First-principles data

When In3AlN3Sb in P3m1 (at the lattice parameters of In3AlN3As) is calculated with rMS-RPBEl, the density of states within about 0.2 eV of the Fermi level is 0.104 states/eV per atom. When AuMgBi in P3m1 is calculated with HSE06, the density of states within about 0.2 eV of the Fermi level is 0.348 states/eV per atom, the mean Fermi velocity is 9.628 10⁵ m/s, the shear modulus (Hill average) is 6.20 GPa, the Young's modulus (Hill average) is 17.75 GPa, the elastic constant C11 is 81.53 GPa and the elastic constant C12 is 47.21 GPa. We ran r2SCAN on Hf3ScP4 in P3m1 and found that its density of states within about 0.2 eV of the Fermi level is 0.309 states/eV per atom. When InSnSb in P3m1 (+1.5% uniaxial strain along [0001]) is calculated with rev-vdW-DF2, the density of states within about 0.2 eV of the Fermi level is 0.404 states/eV per atom, the mean Fermi velocity is 8.476 10⁵ m/s and the uniaxial stress, positive in tension is 0.401 GPa. We ran HSE12+SOC on LaPt4Zn2 in I4/mmm (at the lattice parameters of LaNi4Zn2) and found that its density of states within about 0.2 eV of the Fermi level is 0.346 states/eV per atom. We ran AM05 on La2NCl in R-3m (at the lattice parameters of La2CCl) and found that its density of states within about 0.2 eV of the Fermi level is 0.307 states/eV per atom and its mean Fermi velocity is 3.650 10⁵ m/s. When In2Ga3As4Bi in I-4m2 is calculated with LAK, the density of states within about 0.2 eV of the Fermi level is 0.053 states/eV per atom. We ran LDA on MgPbHgSnTe4 in P2/m and found that its density of states within about 0.2 eV of the Fermi level is 0.250 states/eV per atom. When CoAl7 in P2/m is calculated with optB88-vdW, the density of states within about 0.2 eV of the Fermi level is 0.448 states/eV per atom. When CdNbPt2 in P4/mmm is calculated with vdW-DF-C09, the density of states within about 0.2 eV of the Fermi level is 0.407 states/eV per atom and the mean Fermi velocity is 6.248 10⁵ m/s. When MgHfPtZn in F-43m ((001)-plane biaxial strain: +1.5%, cell clamped out of plane) is calculated with HSE12s, the density of states within about 0.2 eV of the Fermi level is 0.391 states/eV per atom, the mean Fermi velocity is 5.163 10⁵ m/s, the energy relative to the unstrained cell is 6.351 meV/atom and the mean in-plane stress, positive in tension is 3.785 GPa. We ran optB88-vdW on Pd3In2 in I4/mmm and found that its density of states within about 0.2 eV of the Fermi level is 0.346 states/eV per atom. We ran optB88-vdW on CaGaSi in Imma and found that its density of states within about 0.2 eV of the Fermi level is 0.353 states/eV per atom. We ran rVV10 on Zr3S5Te in P3m1 (pressure: 6 GPa) and found that its density of states within about 0.2 eV of the Fermi level is 0.231 states/eV per atom. We ran r2SCAN+SOC on LaPtGe3 in I4mm and found that its density of states within about 0.2 eV of the Fermi level is 0.263 states/eV per atom. When NiAs-type AlAs in P63/mmc (biaxial ε_∥ = +1.2%, (0001) plane) is calculated with HSE06, the density of states within about 0.2 eV of the Fermi level is 0.128 states/eV per atom, the energy relative to the unstrained cell is 2.533 meV/atom and the mean in-plane stress, positive in tension is 2.035 GPa. When Sc2HfCu in P4/mmm (+0.5% axial strain in the [001] direction) is calculated with BEEF-vdW, the density of states within about 0.2 eV of the Fermi level is 1.110 states/eV per atom, the mean Fermi velocity is 2.572 10⁵ m/s, the energy relative to the unstrained cell is 0.113 meV/atom and the uniaxial stress, positive in tension is 0.380 GPa. We ran LDA on HfZn2Sb in I-4m2 and found that its density of states within about 0.2 eV of the Fermi level is 0.354 states/eV per atom and its mean Fermi velocity is 5.621 10⁵ m/s. When Ga2AlNAs2 in P3m1 is calculated with r2SCAN+SOC, the density of states within about 0.2 eV of the Fermi level is 0.073 states/eV per atom. We ran PBEsol on Hf2MoPd in Fm-3m and found that its density of states within about 0.2 eV of the Fermi level is 0.399 states/eV per atom, its mean Fermi velocity is 4.501 10⁵ m/s, its shear modulus (Hill average) is 77.13 GPa, its Young's modulus (Hill average) is 202.2 GPa, its elastic constant C11 is 288.1 GPa and its elastic constant C12 is 123.0 GPa. We ran HSE06+D3(BJ) on TiSnTaSe6 in P3m1 (-1% biaxial strain in the (10-10) plane) and found that its density of states within about 0.2 eV of the Fermi level is 0.241 states/eV per atom, its energy relative to the unstrained cell is 1.494 meV/atom and its mean in-plane stress, positive in tension is -1.117 GPa. We ran PBEsol on β-ZrSi in Cmcm (biaxial ε_∥ = +2%, (010) plane) and found that its density of states within about 0.2 eV of the Fermi level is 0.302 states/eV per atom, its energy relative to the unstrained cell is 14.14 meV/atom and its mean in-plane stress, positive in tension is 6.277 GPa. When Li3ScAs2 in P-3m1 is calculated with r2SCAN+SOC, the density of states within about 0.2 eV of the Fermi level is 0.037 states/eV per atom. When Hg3S2Se in Immm is calculated with vdW-DF3-opt2, the density of states within about 0.2 eV of the Fermi level is 0.482 states/eV per atom. We ran BLYP on HfTiPd4Al2 in P-6m2 and found that its density of states within about 0.2 eV of the Fermi level is 0.705 states/eV per atom. When CdGeN2 in R3m (at the lattice parameters of ZnGeN2) is calculated with r2SCAN+rVV10, the density of states within about 0.2 eV of the Fermi level is 0.071 states/eV per atom. We ran HSE06 on Hf2RhZn in Fm-3m and found that its density of states within about 0.2 eV of the Fermi level is 0.695 states/eV per atom, its mean Fermi velocity is 4.688 10⁵ m/s, its shear modulus (Hill average) is 34.24 GPa, its Young's modulus (Hill average) is 95.48 GPa, its elastic constant C11 is 204.6 GPa and its elastic constant C12 is 123.7 GPa. When AuSn in Pnma is calculated with vdW-DF-C09 (remark: doubtful: it relaxed to a cell whose proportions differ from the given one's by over 8%), the density of states within about 0.2 eV of the Fermi level is 0.416 states/eV per atom. We ran r2SCAN+SOC on Zn2ScPd2 in C2/m and found that its density of states within about 0.2 eV of the Fermi level is 0.382 states/eV per atom. When SrIn4AgPd2 in Immm is calculated with HSE06, the density of states within about 0.2 eV of the Fermi level is 0.319 states/eV per atom, the shear modulus (Hill average) is 28.17 GPa, the Young's modulus (Hill average) is 73.88 GPa, the Poisson's ratio (Hill average) is 0.311, the longitudinal speed of sound in a polycrystal is 3.584 km/s and the transverse speed of sound in a polycrystal is 1.877 km/s. We ran r2SCAN+SOC on WMo in C2/m (at the lattice parameters of TaMo) and found that its density of states within about 0.2 eV of the Fermi level is 0.477 states/eV per atom. When ScSnTe in P4/nmm (at 4 GPa) is calculated with LDA, the density of states within about 0.2 eV of the Fermi level is 0.473 states/eV per atom.